Simulation summary

| formula | space group | system | theory | result | observed |
|---|---|---|---|---|---|
| rhombohedral LuTeF | R3̄m, no. 166 | - | SevenNet-l3i5 (machine-learned potential) | elastic constant C44 15.33 GPa; Poisson's ratio (Hill average) 0.329; longitudinal speed of sound in a polycrystal 3.374 km/s; transverse speed of sound in a polycrystal 1.702 km/s; elastic Debye temperature 198.3 K | - |
| tetragonal Hf₃Ge₂ | P4/mbm, no. 127 | under uniaxial strain of +2.4% in the [110] direction | r2SCAN | lattice constant a 7.184 Å; lattice constant c 3.671 Å; density 11.94 g/cm³; mean distance to the nearest neighbour 2.717 Å; shortest distance from Hf to its first shell of neighbours 2.716 Å; longest distance from Hf to its first shell of neighbours 2.855 Å | unstrained Hf3Ge2 (U3Si2 type, P4/mbm): a = 7.06, c = 3.72 Å |